[transition-state theory on optB88-vdW//r2SCAN+rVV10 (no better than guessing on published processes)] bare W(110) surface versus a methylated amorphous SiO2 surface used to model SiOCH, with 2.8 Si-CH3 and 1.4 OH per nm², initial uptake of bis(ethylcyclopentadienyl)ruthenium after the inhibitor 3-hexyne (100 Pa; a full layer wherever it stays), precursor at 10 Pa (remark: r2SCAN+rVV10 missed its lab check on sticking probabilities; first steps on ideal surfaces, not a film's selectivity; one patch of a glass that a learned potential made; the slab may have a lower form; this approach missed its lab check on selectivity; uptake on SiOCH may be too high; uptake on W(110) is rough): decadic logarithm of the uptake rate ratio r(W(110))/r(SiOCH) at 250 °C = -0.7, decadic logarithm of the uptake rate ratio r(W(110))/r(SiOCH) at 350 °C = -1.5